Simulation summary

| Compound | Space group | Theory | Enthalpy of formation [eV per atom] |
|---|---|---|---|
| intermetallic Y2Sc6Zr | P-62m, hexagonal | DFT (r2SCAN) | 0.1 |
| intermetallic VSn2 | I4/mcm, tetragonal | DFT (r2SCAN) | -0.1 |
| Al2Sr5Si2N8 | Pbcn, orthorhombic | DFT (r2SCAN) | -1.3 |
| scandium gallium sulfide (ScGaS2) | P63/mmc, hexagonal | DFT (r2SCAN) | -1.4 |